We ran LAK on r2SCAN geometries on an O atom (bonded to 3 Ga; 2.90 Å from the defect) at an O vacancy holding one H (charge +1; as H on metal; the missing O was bonded to 3 Ga; nearest metals Ga at 1.8 Å, Ga at 2.0 Å, Ga at 2.1 Å, Ga at 2.8 Å and Ga at 3.4 Å) in amorphous In-Ga-Zn oxide (In:Ga:Zn = 1:4:1) (remark: such values missed their lab check; a learned potential made the glass) and found that its ¹⁷O quadrupole coupling C_Q (eQV_zz/h) is 5.70 MHz. When the 3-cation-layer brookite TiO2(001) slab in vacuum (indexed on a 9.2 × 5.4 × 5.1 Å cell, bare) is calculated with r2SCAN+rVV10 (remark: not checked against measurements; it may have no barrier to the lower form; only metastable), the mean Bader charge of the cations in cation layer 1, counted inward from the surface and averaged over the two faces is 2.28 e and the mean Bader charge of the cations in cation layer 2, counted inward from the surface and averaged over the two faces is 2.34 e. We ran rev-vdW-DF2 on SiH overlayer on Ni(111) (0.85 nm² cell) and found that its φ (coverage 9.4 nm⁻²) is 4.26 eV, its average Bader charge per adsorbate at a coverage of 9.4 nm⁻² is 0.45 e, its φ (coverage 11.8 nm⁻²) is 4.30 eV, its average Bader charge per adsorbate at a coverage of 11.8 nm⁻² is 0.36 e, its φ (coverage 18.9 nm⁻²) is 4.57 eV and its average Bader charge per adsorbate at a coverage of 18.9 nm⁻² is 0.15 e. When gaseous SiCl2(NEt2) (name: dichloro(diethylamido)silicon) is calculated with ωB97M-V//ωB97X-D3(BJ) (remark: not checked against measurements), the vertical ionisation energy (VIE) is 7.55 eV, the adiabatic IE is 6.42 eV, the vertical EA is 1.19 eV, the adiabatic electron affinity (EA_a) is 2.39 eV and the vertical detachment energy (VDE) of the anion is 3.33 eV.